Compound; Space group; Functional; Result
tetragonal MgHg2CdTe4; I-42m; the study of doping limits (r²SCAN+rVV10, against HSE06's band edges); "VBM-referenced Fermi energy at the hole-doping limit 0.04 eV; CBM energy minus n-type Fermi-level pinning energy -0.08 eV"
hexagonal Mg2Mo3O8; P63mc; the study of doping limits (r²SCAN, against HSE06's band edges); "VBM-referenced Fermi energy at the hole-doping limit 0.56 eV; CBM energy minus n-type Fermi-level pinning energy -0.31 eV"
tetragonal GeSi7; I-42m; the study of doping limits (r²SCAN, against HSE06's band edges); "VBM-referenced Fermi energy at the hole-doping limit -1.40 eV; CBM energy minus n-type Fermi-level pinning energy -1.36 eV"
rhombohedral Ba2TeS; R-3m; the study of doping limits (r²SCAN+rVV10, against HSE06's band edges); "VBM-referenced Fermi energy at the hole-doping limit -0.31 eV; CBM energy minus n-type Fermi-level pinning energy -1.53 eV; larger of the doping-limit offsets EC − E_lim(n) and E_lim(p) − EV -0.31 eV"
triclinic HgCdP8; P-1; the study of doping limits (r²SCAN, against HSE06's band edges); "VBM-referenced Fermi energy at the hole-doping limit -0.43 eV; CBM energy minus n-type Fermi-level pinning energy 0.51 eV"
monoclinic sodium zinc orthosilicate; Pc; the study of doping limits (r²SCAN, against HSE06's band edges); "VBM-referenced Fermi energy at the hole-doping limit 1.28 eV; CBM energy minus n-type Fermi-level pinning energy 0.50 eV"
monoclinic aluminium telluride; Cc; the study of doping limits (r²SCAN+rVV10, against HSE06's band edges); "VBM-referenced Fermi energy at the hole-doping limit -0.17 eV; CBM energy minus n-type Fermi-level pinning energy 0.26 eV; minimum of the electron and hole doping limits -0.17 eV"
cubic Li3TaSe4; I-43m; the study of doping limits (r²SCAN, against HSE06's band edges); "VBM-referenced Fermi energy at the hole-doping limit 0.29 eV; CBM energy minus n-type Fermi-level pinning energy 0.57 eV; minimum of the electron and hole doping limits 0.29 eV"